Computed values

hafnium antimonide (Hf2Sb) [I4/mmm, #139], (114) surface / DFT-PBEsol (remark: perhaps lowered by a distortion) / specific surface energy 1.36 J/m2
Sr7NdAl4Ta4O24 [P-43m, #215], (110) surface / DFT-r2SCAN / specific surface energy 1.54 J/m2